Computed values

Task: estimate the the learned potential PET-MAD (on structures that it relaxed and DFT didn't) result for Hg4OF6 [P63mc] (ion: F, by: vacancy).
Answer: activation energy for F vacancy hopping (machine-learned force field) 0.37 eV and MLIP migration energy for three-dimensional vacancy-mediated F diffusion 0.41 eV